According to DFT-r2SCAN, 4H-Ge(0001) (#194) (terminated by Ge over Ge, pattern: 2 of 2 that end so) has a mean in-plane tensile surface stress of -0.2 N/m. According to DFT-HSE06, MgCs2Cl4(1 0 1) (#62) (terminated by half a layer of Cl over half a layer of Cl and CsMg, from the bulk band edges) has a VBM depth below vacuum of 8.17 eV. At the DFT-r2SCAN level, the (0001) surface of CaGaGe (P63/mmc) (ending in Ca over Ga) shows an E_vac − EF of 2.83 eV. According to DFT-HSE06, P on Si's site in coesite (SiO2) (C2/c) (site 8f at 0.22 0.41 0.46) has a trap level Et − Ev (-1/+1) of 6.01 eV and a trap depth Ec − Et (-1/+1) of 1.69 eV. According to r²SCAN with HSE06 band edges, Co on Cu's site in AgCuS (Pnma) has a trap level Et − Ev (0/+1) of 0.41 eV and a trap depth Ec − Et (0/+1) of 0.82 eV. According to DFT-r2SCAN, SnP2N4(0 1 0) (#35) (terminated by half a layer of SnN2 over 2 P) has a surface energy of 1.48 J m-2. According to DFT-HSE06, the (001) surface of SbAs3Se6 (P21/m) (ending in Se over AsSe, from the bulk band edges) has a VBM depth below vacuum of 5.17 eV. According to DD-RSH-CAM, O vacancy in BaSr3O4 (Cmmm) (site 4h at 0.26 0 0.5) (remark: further charges may be stable) has a trap level Et − Ev (+1/+2) of 3.28 eV, a trap depth Ec − Et (+1/+2) of 2.36 eV, a trap level Et − Ev (0/+1) of 4.84 eV and a trap depth Ec − Et (0/+1) of 0.80 eV.